Within r2SCAN + spin-orbit coupling, holes in the valence band of Zr2RuPtSb2 in I-42d (remark: The undoped crystal's own electrons and holes change the coefficient by 10 μV/K or more up to 10¹⁸ per cm³ at 900 K, and the second set's often at heavier doping and lower temperature too. Those values hang on the gap, and on giving electrons and holes the same relaxation time. HSE06 gives these bands a gap of 1.59 eV) is found to have a peak thermoelectric power factor per relaxation time at 300 K of 26 ×10¹⁰ W/(m K² s), a peak thermoelectric power factor per relaxation time at 600 K of 60 ×10¹⁰ W/(m K² s) and a peak thermoelectric power factor per relaxation time at 900 K of 80 ×10¹⁰ W/(m K² s).
Within HSE06, SrCa4Te5 in I4/mmm is found to have an electronic dielectric constant of 5.68, a n of 2.38, a birefringence of 0.000, a sub-gap reflectivity R of 0.167 and an electronic polarisability of 48.1 Å³ per formula unit.